Simulation summary

- Mg4SiGeO8 (I-4, #82): HSE (remark: doubtful: it includes the strain energy of another functional's geometry) energy of mixing from Mg2SiO4 and Mg2GeO4 in the I-42d structure 4.252 meV/atom